1. rhombohedral MoO2 (R3m): HSE06+D3(BJ) calculated smallest direct gap 2.228 eV
2. SnY4S7 (P-3m1): M06-HF calculated smallest direct gap 6.000 eV